{"compound": "MeNH2 adsorbed on amorphous SiO2 with 4.1 OH per nm²", "system": "molecular adsorbate, areal density 0.69 nm⁻²", "method": "rev-vdW-DF2//r2SCAN+rVV10", "remark": "the same calculation in r2SCAN+rVV10 missed its lab check; one small patch, and a learned potential made the glass; the surface is metastable, as it has a lower form", "electronic adsorption energy ΔE_ads, exothermic negative [eV]": -1.01}
{"compound": "SiH4 adsorbed on hydroxylated α-Al2O3(0001), with 5.1 terminal OH and 5.1 bridging OH per nm²", "system": "coverage 0.73 per nm², intact", "method": "ωB97M-V//r2SCAN+rVV10", "remark": "not checked against measurements", "electronic adsorption energy ΔE_ads, exothermic negative [eV]": -0.30}
{"compound": "HCN adsorbate on an ε-TaN(10-11) slab with N termination", "method": "rev-vdW-DF2", "remark": "this method missed its lab check", "adsorbate binding energy (negative = attractive) [eV]": -3.30, "energy of formation from CH4(g), NH3(g) and H2(g) [eV]": -0.09}
{"compound": "CH3CH2I adsorbed on W(110)", "method": "RPBE//rev-vdW-DF2", "remark": "the same calculation in rev-vdW-DF2 missed its lab check", "adsorbate binding energy (negative = attractive) [eV]": -0.52, "energy of formation from CH4(g), HI(g) and H2(g) [eV]": 0.95}